Computed values

LAK on r2SCAN geometries gives an O atom (bonded to 1 In and 2 Ga; 3.54 Å from the defect) at an O vacancy with one H 2.4 Å away (charge -1; as H on metal; the missing O was bonded to 1 In, 1 Ga and 2 Zn; the metals nearest to the vacant site are In at 1.7 Å, In at 1.9 Å, Ga at 2.5 Å, In at 2.5 Å and In at 3.4 Å) in amorphous In-Ga-Zn-O (In:Ga:Zn = 3:2:1) (remark: such values missed their lab check; a learned potential made the glass; it may ionize in a larger cell; metals trap two of the electrons, and in HSE06 such forms are almost never as stable as charge +1) an electric quadrupole coupling constant C_Q of the O-17 nucleus of 5.25 MHz.
RPBE//rev-vdW-DF2 predicts that the reaction SiHCl3* → SiCl3* + H* on Si-terminated NiSi2(111) precovered with 7.8 CO per nm² (1.15 nm² cell) (remark: the surface itself rearranges; the layer rearranges into a lower form than its reference; the layer has a lower arrangement that the search missed; counts from the reactant's rearranged layer; the top may be too high, as its layer is in a higher form than the reactant's; the layer is metastable; only an estimate, as no saddle converged; the reactant is unbound in this method, so this means little) has an energy barrier for the surface reaction from the adsorbed initial state of 1.05 eV.
r2SCAN gives vacancy-mediated Sc diffusion in titanium disilicide in Cmcm (on Ti's site, paired with a vacancy of Ti, axes a < c < b) (remark: not checked against measurements) an Eb(solute–vacancy), with Eb > 0 for attraction of 0.03 eV.
PW6B95-D3(BJ)//ωB97X-D3(BJ) predicts that the reactant-complex minimum on the gas-phase potential energy surface for the protolysis Ga(CH3)3 + (CH3)3CNH2 → Ga((CH3)3CNH)(CH3)2 + CH4 (singlet) (remark: not checked against measurements) has a ΔH(298 K) relative to separated reactants of -76.1 kJ mol⁻¹.
optB88-vdW//rev-vdW-DF2 gives the reaction Ni(iPr-amd)2* → Ni(iPr-amd)* + iPr-amd* on Al/Ni-terminated NiAl(110) precovered with 4.9 C2H5 per nm² (1.64 nm² cell, iPr-amd: N,N'-diisopropylacetamidinate) (remark: the same calculation in rev-vdW-DF2 missed its lab check on clean surfaces' barriers; the barrier may be too high, as the path starts above the reactants' lowest state) an energy barrier for the surface reaction from the adsorbed initial state of 3.10 eV and an energy of the activated complex relative to the reactant in the gas phase of 1.75 eV.
HSE06 gives Er replacing Pb in galena (lead monosulfide) in Fm-3m (with the pure elements as reservoirs) (remark: the guest's 4f shell is frozen; not checked against measurements) an E_form (EF at midgap) of -4.28 eV, a preferred defect charge q with the electron chemical potential at mid-gap of 1 e and an energy of formation for net charge +1 with the electron chemical potential at the VBM of -4.68 eV.
r2SCAN predicts that an O atom (bonded to 4 In; 3.72 Å from the defect) at an O vacancy holding one H (charge +1; as H on metal; the missing O was bonded to 3 In and 1 Zn; nearest metals In at 2.1 Å, In at 2.2 Å, In at 2.6 Å, Zn at 3.3 Å and In at 3.4 Å) in non-crystalline In-Zn oxide of metal composition In:Zn = 5:1 (remark: not checked against measurements; a learned potential made the glass; without the cell's charged background, about 0.2 eV higher per unit of positive charge; with the core hole its sign may differ) has an initial-state O 1s binding energy relative to the average for oxygen in the defect-free film of 0.06 eV and an initial-state ΔBE(O 1s) vs. the same atom without the defect of 0.09 eV.
DD-r2SCAN + one-dimensional multiphonon theory with HSE06 coupling predicts that a pair made of substitutional Sb and substitutional Zn in diamond cubic elemental silicon (net spin 1 μB at charge 0 and 0 μB at charge -1) (remark: the carrier changes its orbital on the way; from an extrapolated curve; other routes probably dominate; such values missed their lab check badly, and real capture can be far faster) has a hole capture cross section by direct multiphonon emission at 300 K for the defect in charge state -1 of 1.1e-14 cm².
PW6B95-D3(BJ)//ωB97X-D3(BJ) predicts that the gas-phase protolysis MoHCp2(OH) + H2O → MoCp2(OH)2 + H2 (remark: the same calculation in ωB97M-V missed its lab check on transition metals' reaction enthalpies) has a ΔrH(298 K) of 15.8 kJ mol⁻¹.
r2SCAN+rVV10//rev-vdW-DF2 predicts that the reaction Ti(N(CH3)2)2Cl2* → Ti(N(CH3)2)2Cl* + Cl* on Al-terminated Al3Ti(110) precovered with 17.1 Al per nm² (1.4 nm² cell) (remark: the same calculation in rev-vdW-DF2 missed its lab check on clean surfaces' barriers) has an energy barrier for the surface reaction from the adsorbed initial state of 0.43 eV, an energy of the activated complex relative to the reactant in the gas phase of -0.36 eV and a ΔEa,app (covered − clean), with gas-phase reference states of 1.45 eV.
r2SCAN on r2SCAN+rVV10 geometries gives a surface In atom (bonded to 3 As, and to N of the adsorbate; 0.4 Å below the adsorbate-free surface's top heavy atom) beside intact adsorbed SiMe3(NMe2) on bare In0.5Ga0.5As(110) surface (coverage 0.69 per nm²) (remark: the alloy is an ordered stand-in) a ground-state QTAIM charge of In of 0.88 e and an atoms-in-molecules (AIM) charge on In with the core vacancy present and its charge counted of 0.98 e.
r2SCAN gives the O self-interstitial in beta-gallium sesquioxide in C2/m (net spin 1 μB at charge +1 and 0 μB at charge 0) (remark: from an extrapolated curve; such barriers missed their lab check, and real ones can be far lower) a Marcus barrier height for electron trapping at the defect with charge +1 of 0.19 eV.
transition-state theory with Eckart tunneling on r2SCAN-D4//ωB97X-D3(BJ) predicts that the gas-phase ligand exchange SnCl2 + SiH2I2 → SnClI + SiH2ClI (remark: not checked against measurements) has a log₁₀[k∞(100 °C)/(cm³ molec⁻¹ s⁻¹)] of -19.8, a log₁₀[k∞(200 °C)/(cm³ molec⁻¹ s⁻¹)] of -18.9, a log₁₀[k∞(300 °C)/(cm³ molec⁻¹ s⁻¹)] of -18.2 and a log₁₀[k∞(400 °C)/(cm³ molec⁻¹ s⁻¹)] of -17.7.
ωB97M-V/C-PCM//B3LYP-D4 predicts that the reaction in water in which HO2⁻ retains its O–O bond while cleaving the Si–O bond of a Si(OH)F2-OSi(OH)3 cluster used to model SiO2 (3 further explicit waters, etchant at 1 mol/L, associative path) (remark: this method missed its lab check; the change with temperature is unreliable) has a log10 of the Eyring rate constant per bond (s⁻¹) at 80 °C and 1 M etchant of 0.0.
PBEsol on HSE06 geometries gives a pair made of La replacing Hf and Ta replacing Hf in hafnium(IV) oxide in Pca2_1 (charge +1, spin 1/2, about C1 symmetry, nucleus: Hf with 7 O at 2.02 to 2.24 Å, 2.09 Å from the atom with the most spin) (remark: a lower, rearranged state exists; the electron may be partly the host's own) a net unpaired spin inside the atomic Voronoi polyhedron of -0.008 electrons.
optB86b-vdW on r2SCAN geometries predicts that vacancy-mediated Sb diffusion in pentatitanium trisilicide in P6_3/mcm (starting from Sb on Ti's site and a vacancy of Ti, whose lowest pair has Sb moved to Si's site) (remark: the same calculation in r2SCAN missed its lab check; an upper bound) has a diffusion activation energy at constant vacancy concentration of 1.90 eV.